First-principles data

When the In2BrI (010) surface in Amm2 (11.6 Å thick film) is calculated with DFT-PBEsol, the surface energy σ is 0.18 J m-2.